Calculated properties

With GGA-PBEsol, we obtain for the (110) surface of orthorhombic TiVO$_{4}$ (C222$_{1}$, no. 20) (4.6 Å thick) an E$_{vac}$ − E$_{VBM}$ of 5.51 eV.
With mBEEF, we obtain for the (11$\bar{2}$0) surface of hexagonal ScSb (P6$_{3}$/mmc, no. 194) (6.1 Å thick) an electron affinity (EA) of 4.35 eV.